First-principles data

Compound, Case, Functional, Remark, "log₁₀ of the rate of crossing the barrier from the gas, per free site, in s⁻¹, at p = 1 Torr and T = 600 °C", "log₁₀ of the rate of crossing the barrier from the gas, per free site, in s⁻¹, at p = 1 Torr and T = 800 °C", "log₁₀ of the rate of crossing the barrier from the gas, per free site, in s⁻¹, at p = 1 Torr and T = 1000 °C", Common logarithm of the rate constant in s⁻¹ for the adsorbed reactant to cross the barrier at 400 °C, Common logarithm of the rate constant in s⁻¹ for the adsorbed reactant to cross the barrier at 600 °C, Common logarithm of the rate constant in s⁻¹ for the adsorbed reactant to cross the barrier at 800 °C
"stepped Si(001)-(2×1) with nonrebonded SB steps, H-terminated except at the reaction site", "reaction Ge2H6(g) → Ge2H5* + H* (dissociative adsorption) at two neighbouring atoms of a step's edge (bare Si and bare Si), 4.73 nm² surface cell", transition-state theory on HSE06-D3(BJ)//r2SCAN+rVV10, r2SCAN+rVV10 missed its lab check on barriers; a barrierless path may exist; a spin crossing wasn't calculated, 3.9, 3.6, 3.4, 11.8, 11.9, 12.0